Computed values

rhodium [Fm-3m], kink in a step parallel to the [011] direction on the (100) facet, unreconstructed, from the vicinal (29 -5 3) surface with kinks 10.7 Å apart and terraces 9.7 Å wide, for the Rh atom with 6 neighbours within 3.20 Å by DFT-PBEsol -> atomic shift from the bulk-truncated position perpendicular to the vicinal plane (positive toward the vacuum) -0.16 Å, mean bond-length relaxation (d − d_bulk)/d_bulk -2.9 %, occupied d-band center relative to the Fermi level -2.21 eV
hafnium nitride [Fm-3m], (111)-oriented surface, 15.7 Å slab, relaxed in the 1×1 cell, cut between atomic planes 1.31 Å apart, with N outermost on one side and Hf on the other, on the side cut with Hf outermost, for the N atom 1.32 Å below the outermost atom by DFT (r2SCAN) (remark: r2SCAN probably overstates the clean faces' magnetism) -> z − z_bulk (z along the outward surface normal) -0.01 Å, lateral atomic relaxation from the bulk-truncated position 0.00 Å, Bader charge -1.97 e, minimum N-Hf distance 2.222 Å, magnetic moment on the atom 0.00 μB
cobalt [P6₃/mmc], step edge parallel to [0001] between (10-10) terraces, unreconstructed, terrace ending in a close pair of planes, one layer high, from the vicinal (4-1-30) surface with terraces 8.6 Å wide, lowest-energy edge termination in PBEsol, whose least coordinated atom is Co with 7 neighbours, mean over the Co atoms with 7 neighbours within 2.92 Å by DFT-PBEsol -> atomic shift from the bulk-truncated position perpendicular to the vicinal plane (positive toward the vacuum) -0.10 Å, mean bond-length relaxation (d − d_bulk)/d_bulk -2.1 %, occupied d-band center relative to the Fermi level -2.15 eV, magnetic moment on the atom 1.85 μB
TiN [Fm-3m], open step along [11-2] on the Ti-ended (111) surface, unreconstructed, one layer high, from the vicinal (243) surface with terraces 8.9 Å wide, second lowest-energy edge termination in PBEsol at midway chemical potentials, whose least coordinated atom is Ti with 2 neighbours, stoichiometric, for the Ti atom with 5 neighbours within 2.53 Å by DFT-PBEsol -> atomic shift from the bulk-truncated position perpendicular to the vicinal plane (positive toward the vacuum) -0.04 Å, mean bond-length relaxation (d − d_bulk)/d_bulk -0.5 %, occupied d-band center relative to the Fermi level -3.19 eV
tungsten disulfide [P6₃/mmc], (0001)-oriented surface, 2H polytype, 25.0 Å slab, relaxed in the 1×1 cell, cut between atomic planes 3.12 Å apart, with S outermost on both sides, for the outermost S atom by r²SCAN+rVV10 -> z − z_bulk (z along the outward surface normal) 0.00 Å, lateral atomic relaxation from the bulk-truncated position 0.00 Å, Bader charge -0.71 e, minimum S-W distance 2.406 Å
magnesium oxide [Fm-3m], (111)-oriented surface, 17.0 Å slab, relaxed in the 1×1 cell, cut between atomic planes 1.21 Å apart, with O outermost on one side and Mg on the other, on the side cut with O outermost, for the O atom 2.18 Å below the outermost atom by DFT (r2SCAN) (remark: may depend on the slab's thickness) -> z − z_bulk (z along the outward surface normal) -0.05 Å, lateral atomic relaxation from the bulk-truncated position 0.00 Å, Bader charge -1.61 e, minimum O-Mg distance 2.067 Å, magnetic moment on the atom 0.09 μB
tin disulfide [P-3m1], (10-10)-oriented surface, 1T polytype, 15.9 Å slab, relaxed in the 1×1 cell, cut between atomic planes 1.06 Å apart, with S outermost on both sides, for the S atom 2.32 Å below the outermost atom by r²SCAN+rVV10 -> z − z_bulk (z along the outward surface normal) 0.07 Å, lateral atomic relaxation from the bulk-truncated position 0.12 Å, Bader charge -0.82 e, minimum S-Sn distance 2.557 Å
iridium [Fm-3m], step edge parallel to [1-12] between (110) terraces, unreconstructed, one layer high, from the vicinal (11 9 -1) surface with terraces 11.1 Å wide, for the Ir atom with 10 neighbours within 3.25 Å by DFT-PBEsol -> atomic shift from the bulk-truncated position perpendicular to the vicinal plane (positive toward the vacuum) 0.02 Å, mean bond-length relaxation (d − d_bulk)/d_bulk -0.5 %, occupied d-band center relative to the Fermi level -3.41 eV